Computed values

[r²SCAN+rVV10] glassy GeO2, reaction Ge-O + NH3 → Ge-NH2 + H-O of one molecule with one Ge-O bond, at one 1.76 Å bond picked as typical, with the attacked Ge bonded to O at 1.74, O at 1.75, O at 1.76 and O at 1.77 Å, and the leaving O to 2 Ge at an angle of 126° to the bond, with the molecule beside it, before it reacts (remark: a learned potential made the glass; other bonds change too): Ge–O distance (attacked atom to leaving atom) = 1.74 Å, Ge–N_mol distance at the attacked Ge = 3.86 Å, separation of the migrating hydrogen from the molecule-derived nitrogen = 1.02 Å, distance between the leaving O and the transferred H = 2.74 Å